Computed values

| Crystal | Space group | Case | Functional | Remark | Result |
|---|---|---|---|---|---|
| adsorbed NH2 on the Si/Ti-terminated (0001) surface of Ti5Si3 | - | in-plane cell area 1.44 nm² | optB88-vdW//rev-vdW-DF2 | not checked against measurements; the surface itself rearranges | mean energy of formation per adsorbate from NH3(g) and H2(g) at 14.6 per nm² -0.31 eV |
| reaction S(O)2(OH)(OOH) + SiH(SiH3)(OSiH3)2 → H2SO4 + SiH(OSiH3)3 in aqueous solution | - | 1 M undissociated species in pure water, implicit solvent only | ωB97M-V/SMD//B3LYP-D4 | checked against only a few measurements | Gibbs free energy of reaction at 25 °C -574.6 kJ/mol; E_el(products) − E_el(reactants) -582.2 kJ/mol |
| beta-silicon nitride | - | C–Ti complex (C_Si–Ti_Si), overall spin moment 0 μB when the defect charge is -2, 1 μB when it is -3, metastable arrangement when it is -3 | r2SCAN + one-dimensional multiphonon theory with HSE06 coupling | the spin is unsure; the repulsion is overstated; such values missed their lab check badly, and real capture can be far faster | direct NMP electron capture cross section, 300 K, charge state -2 1.3e-20 cm² |
| C | Fd-3m | Si on C's site next to a vacancy of C, charge +1, spin 1/2, about C2h symmetry, nucleus: C with 3 C at 1.51 to 1.53 Å and 1 Si at 2.00 Å, 2.7 Å from the atom with the most spin, mean of 4 alike | r2SCAN on HSE06 geometries | in a test radical the isotropic part was over 25% off the all-electron value | carbon-13 contact hyperfine coupling 22.5 MHz; dipolar part of the ¹³C hyperfine interaction, (A∥ − A_iso)/2 7.46 MHz |